## Co2LiSn in Fm-3m
DFT (LDA) results
average DOS within approximately ±0.2 eV of the Fermi level: 0.762 states/eV per atom
⟨vF⟩: 3.102 10⁵ m/s

## LaNi4Cu in F-43m
DFT-r2SCAN results
average DOS within approximately ±0.2 eV of the Fermi level: 1.037 states/eV per atom